According to r2SCAN+rVV10//rev-vdW-DF2, the reaction Rh(EtCp)(chd)* → Rh(chd)* + (EtCp)* on Rh(111) precovered with 5.7 NH per nm² (1.57 nm² cell, chd: 1,3-cyclohexadiene) (remark: the same calculation in rev-vdW-DF2 missed its lab check on clean surfaces' barriers; the clean surface's value is doubtful; DFT didn't follow the whole path; the slab's lower magnetic state isn't used; it binds differently on the clean surface) has an energy of the transition state less that on the clean surface, both relative to the gas of 2.30 eV.
At the optB88-vdW//rev-vdW-DF2 level, the reaction Ru(CH2CHCHCH2)(PhEt)* + O* → Ru(PhEt)* + CH2CHCHCH2O* on Ru(10-15) precovered with 5.9 O per nm² (1.69 nm² cell, PhEt: ethylbenzene) (remark: the same calculation in rev-vdW-DF2 missed its lab check on clean surfaces' barriers; the layer rearranges into a higher form than its reference, and a lower one may exist; the search may have missed a lower arrangement of the layer; only an estimate, as no saddle converged; the clean surface's cell may differ in width; the clean surface's value is doubtful) shows an energy of the transition state less that on the clean surface, both relative to the gas of 1.66 eV.